According to harmonic phonons in HSE06 (as a correction to r2SCAN's), wurtzite-derived ZnSiN2 has an average vibrational frequency calculated with the HSE06 hybrid functional of 504.6 cm-1, a vibrational zero-point energy (ZPE) with the HSE06 hybrid functional of 93.8 meV per atom, a phonon ω_min over cell-doubling q (HSE06, < 0 if imaginary) of 119 cm-1 and an upper limit of the HSE06 phonon spectrum of 1030 cm-1.

According to harmonic phonons in HSE06 (as a correction to r2SCAN's), stannite Cu2ZnSiS4 in I-42m has an average vibrational frequency calculated with the HSE06 hybrid functional of 237 cm-1, a vibrational zero-point energy (ZPE) with the HSE06 hybrid functional of 44.2 meV per atom, a phonon ω_min over cell-doubling q (HSE06, < 0 if imaginary) of 64 cm-1, a highest HSE06 phonon frequency of 547 cm-1 and a one-dimensional root-mean-square displacement of zinc at 0 K (HSE06) of 0.04803 Å.

At the harmonic phonons in HSE06 (as a correction to r2SCAN's) level, Ga2Si2O7 in P2_1/c, #14 shows an average vibrational frequency calculated with the HSE06 hybrid functional of 488 cm-1, a vibrational zero-point energy (ZPE) with the HSE06 hybrid functional of 90.7 meV per atom, a phonon ω_min over cell-doubling q (HSE06, < 0 if imaginary) of 68 cm-1, a highest HSE06 phonon frequency of 1234 cm-1, a one-dimensional root-mean-square displacement of oxygen at 0 K (HSE06) of 0.0548 Å and a ⟨F⟩_O (HSE06) of 348 N/m.

At the harmonic phonons in HSE06 (as a correction to r2SCAN's) level, Ruddlesden–Popper Ba3Zr2O7 shows an average vibrational frequency calculated with the HSE06 hybrid functional of 265 cm-1, a vibrational zero-point energy (ZPE) with the HSE06 hybrid functional of 49.3 meV per atom, a phonon ω_min over cell-doubling q (HSE06, < 0 if imaginary) of 30 cm-1, a highest HSE06 phonon frequency of 792 cm-1, a one-dimensional root-mean-square displacement of zirconium at 0 K (HSE06) of 0.0316 Å and a ⟨F⟩_Zr (HSE06) of 353 N/m.